Calculated properties

compound & symmetry & theory & result \\
\hline
hexagonal V₄GeSiN₂ & P6̄m2 & DFT (r2SCAN) & V_zz(N) 0.18 ×10²¹ V/m²; nitrogen electric field gradient (EFG) asymmetry parameter 0.00; absolute value of eQV_zz/h at the nitrogen nucleus 0.091 MHz; max. NQR freq. (N) 0.068 MHz \\
orthorhombic TlGd₂Cu₃S₅ & Cmcm & DFT (r2SCAN) & V_zz(Tl) 4.95 ×10²¹ V/m²; thallium electric field gradient (EFG) asymmetry parameter 0.18; V_zz(Gd) -6.05 ×10²¹ V/m²; gadolinium electric field gradient (EFG) asymmetry parameter 0.46; absolute value of eQV_zz/h at the gadolinium nucleus 186 MHz; max. NQR freq. (Gd) 96.1 MHz \\
monoclinic C₂H₁₀Li₂N₂O₈S₂ & C2/c & r2SCAN+rVV10 & V_zz(Li) -0.038 ×10²¹ V/m²; lithium electric field gradient (EFG) asymmetry parameter 0.23; absolute value of eQV_zz/h at the lithium nucleus 0.037 MHz; max. NQR freq. (Li) 0.019 MHz; V_zz(C) 3.70 ×10²¹ V/m²; carbon electric field gradient (EFG) asymmetry parameter 0.40 \\
tetragonal Cs₅IBr₄ & I4/mmm & r2SCAN+rVV10 & V_zz(I) 2.24 ×10²¹ V/m²; iodine electric field gradient (EFG) asymmetry parameter 0.00; absolute value of eQV_zz/h at the iodine nucleus 37.2 MHz; max. NQR freq. (I) 11.2 MHz \\
tetragonal HfTiV₂Ge₂ & I4mm & DFT (r2SCAN) & V_zz(Hf) -10.6 ×10²¹ V/m²; hafnium electric field gradient (EFG) asymmetry parameter 0.00; absolute value of eQV_zz/h at the hafnium nucleus 863 MHz; max. NQR freq. (Hf) 185 MHz; V_zz(Ti) -2.60 ×10²¹ V/m²; titanium electric field gradient (EFG) asymmetry parameter 0.00 \\
LaScSb & P4/nmm & r2SCAN+rVV10 & V_zz(Sb) 4.14 ×10²¹ V/m²; antimony electric field gradient (EFG) asymmetry parameter 0.00; absolute value of eQV_zz/h at the antimony nucleus 54.3 MHz; max. NQR freq. (Sb) 16.3 MHz \\
cubic Li₁₅Pd₄ & I4̄3d & DFT (r2SCAN) & V_zz(Pd) -0.68 ×10²¹ V/m²; palladium electric field gradient (EFG) asymmetry parameter 0.00; absolute value of eQV_zz/h at the palladium nucleus 10.8 MHz; max. NQR freq. (Pd) 3.25 MHz \\
tetragonal W₂Rh₃Zn & P4/mmm & DFT (r2SCAN) & V_zz(W) 5.25 ×10²¹ V/m²; tungsten electric field gradient (EFG) asymmetry parameter 0.00; V_zz(Zn) 0.45 ×10²¹ V/m²; zinc electric field gradient (EFG) asymmetry parameter 0.00; absolute value of eQV_zz/h at the zinc nucleus 1.31 MHz; max. NQR freq. (Zn) 0.394 MHz \\